We ran DFT-LDA on a sheet of SnMoS4 (+0.8% biaxial strain in its plane) and found that its conduction band minimum below the vacuum level is 6.1 eV.
We ran DFT (PBEsol) on trigonal KAgRuCl6 (P312) and found that its magnetic moment per atom is 0.2 μ_B/atom.
When trigonal AuCu3Sn4 (P-3m1) (+1% [11-20] uniaxial strain, lateral dimensions fixed) is calculated with r2SCAN meta-GGA, the DOS within ~0.2 eV of E_F is 0.314 states/eV per atom, the E_strained − E_unstrained is 0.543 meV atom⁻¹ and the uniaxial tensile stress (negative in compression) is 1.148 GPa.
We ran HSE12s on NaCl-type HgO (at 12 GPa) and found that its DOS within ~0.2 eV of E_F is 0.201 states/eV per atom and its mean Fermi speed is 3.664 10⁵ m/s.
We ran rVV10 on monoclinic TiSnS2Se2 (C2/m) and found that its DOS within ~0.2 eV of E_F is 0.266 states/eV per atom, its isotropic shear modulus μ (Hill approximation) is 17.71 GPa, its polycrystalline Young's modulus (Hill) is 45.85 GPa and its Hill-averaged Poisson ratio is 0.295.
We ran HSE06 hybrid DFT on Sn6Ge2TeSe7 (I4/mmm) and found that its calculated VBM–CBM gap is 0.0 eV.
When orthorhombic Ta3Pd (Cmmm) is calculated with HSE06 hybrid DFT, the B_0 is 209 GPa.
When monoclinic Ga5Al3Sb5As3 (Pm) is calculated with PET-OMat-S (machine-learned potential), the B_0 is 47 GPa.